HSE gives the Cu<sub>Al</sub> defect in α-Al<sub>2</sub>O<sub>3</sub> (R-3c) (remark: this method missed its lab check on levels) a photoluminescence linewidth at room temperature for recombination of a valence-band hole with the defect in charge state -2 of 0.82 eV.
DD-RSH-CAM gives the Ti<sub>Zr</sub> defect in ordered Hf<sub>0.5</sub>Zr<sub>0.5</sub>O<sub>2</sub> (Cmmm) (remark: this method missed its lab check on levels) a photoluminescence linewidth at room temperature for recombination of a valence-band hole with the defect in charge state -1 of 0.78 eV.